Mg2TaRu [P4/nmm, No. 129] by r2SCAN → B_0 86 GPa
Li3SbTe3 [Pna2_1, No. 33] by r2SCAN+D4 → B_0 18 GPa
Cs2MgBr2Cl2 [I4/mmm, No. 139] by r2SCAN+rVV10 → B_0 21 GPa
LiAgSiS3 [P2_1/c, No. 14] by r2SCAN+rVV10 → B_0 46 GPa